First-principles data

Q: What does PBEsol on rescaled r2SCAN geometries (VASP) give for Hf substituting for Si at an intrinsic stacking fault (ISF) on (111) in Si [Fd-3m] (0 charge state, referenced to the corresponding site in the bulk) (remark: not checked against measurements; a lower structure may be missing)?
A: The site energy (0.4 Å from the fault's middle, in hexagonal stacking) is -0.696 eV, the site energy (2.8 Å from the fault's middle, in hexagonal stacking) is -0.070 eV and the site energy (3.6 Å from the fault's middle, in cubic stacking) is -0.711 eV.

Q: What does PBEsol on rescaled r2SCAN geometries (VASP) give for As substituting for Ge at the I3-type (T2) stacking fault on the (0001) plane of Ge [P63/mmc] (+1 charge state, referenced to the corresponding site in the bulk) (remark: not checked against measurements)?
A: The site energy (1.2 Å from the fault's middle, in hexagonal stacking) is -0.003 eV and the site energy (2.1 Å from the fault's middle, in cubic stacking) is 0.017 eV.

Task: estimate the PBEsol on rescaled r2SCAN geometries (VASP) result for Sc on Si's site at the quadruple Shockley stacking fault (4,4) on (0001) in SiC [P63mc] (4H polytype, Zhdanov numbers counted towards the Si face, charge -1, relative to its cubic site in the bulk on the polar fault's lower-energy side) (remark: not checked against measurements; uncertain by about 0.01 eV from the potential step across the fault).
Answer: site energy (0.9 Å from the fault's middle towards the anion face, in hexagonal stacking) 0.357 eV and site energy (1.6 Å from the fault's middle towards the cation face, in cubic stacking) 0.149 eV

Q: What does r2SCAN (VASP) give for Re substituting for Al at the (111) coherent twin boundary in Al [Fm-3m] (with respect to the same site in the bulk) (remark: not checked against measurements; the reference site may not be converged)?
A: The site energy (0.0 Å from the fault's middle, in hexagonal stacking) is -0.035 eV, the site energy (2.3 Å from the fault's middle, in cubic stacking) is 0.238 eV, the site energy (4.6 Å from the fault's middle, in cubic stacking) is 0.005 eV and the site energy (6.9 Å from the fault's middle, in cubic stacking) is 0.050 eV.

Q: What does r2SCAN (VASP) give for the As vacancy at the antiphase boundary on (110) in GaAs [F-43m] (after sliding sideways from the ideal structure, charge +1, relative to its site in the bulk) (remark: not checked against measurements; the reference site may not be converged)?
A: The site energy (1.1 Å from the fault's middle, beside 1 As and 3 Ga) is -0.943 eV, the site energy (3.0 Å from the fault's middle, beside 4 Ga) is -0.200 eV, the site energy (5.0 Å from the fault's middle, beside 4 Ga) is -0.023 eV and the site energy (7.0 Å from the fault's middle, beside 4 Ga) is -0.069 eV.

Task: estimate the HSE06 on r2SCAN geometries (VASP) result for In on Ga's site at the intrinsic stacking fault on (111) in GaP [F-43m] (charge 0, relative to its site in the bulk) (remark: not checked against measurements).
Answer: site energy (0.4 Å from the fault's middle towards the cation face, in hexagonal stacking) -0.039 eV and site energy (2.8 Å from the fault's middle towards the anion face, in hexagonal stacking) -0.025 eV

Task: estimate the PBEsol on rescaled r2SCAN geometries (VASP) result for Sb substituting for Ag at an intrinsic stacking fault (ISF) on (111) in Ag [Fm-3m] (with respect to the same site in the bulk) (remark: not checked against measurements).
Answer: site energy (1.2 Å from the fault's middle, in hexagonal stacking) -0.083 eV and site energy (3.6 Å from the fault's middle, in cubic stacking) -0.039 eV

Task: estimate the r2SCAN (VASP) result for Cu substituting for Ru at an intrinsic stacking fault (ISF) on (111) in Ru [Fm-3m] (with respect to the same site in the bulk) (remark: not checked against measurements).
Answer: site energy (1.1 Å from the fault's middle, in hexagonal stacking) 0.308 eV, site energy (3.2 Å from the fault's middle, in cubic stacking) 0.058 eV, site energy (5.4 Å from the fault's middle, in cubic stacking) -0.065 eV and site energy (9.8 Å from the fault's middle, in cubic stacking) -0.017 eV